Simulation summary

* PdZn3 in I4/mmm: r²SCAN-L (remark: doubtful: it includes the strain energy of another functional's geometry) heat of formation -0.33 eV/atom
* Tl₂ZnSnSe₄ in I4̄2m: r²SCAN+SOC (remark: doubtful: it includes the strain energy of another functional's geometry) heat of formation -0.53 eV/atom